[DFT (r2SCAN)] chalcopyrite copper gallium sulfide: hole eff. mass (directional harmonic avg.) = 0.464 mₑ [measured: hole mass = 0.69 m_e (chalcopyrite)]
[DFT (r2SCAN)] Sc₄TiCd₅ in P4/mmm, (110) biaxial strain, ε = -1%: N(E) within ~0.2 eV of EF = 0.773 states/eV per atom, spin polarization near the Fermi level = 4.22 %, largest local magnetic moment (spin contribution) = 1.121 μ_B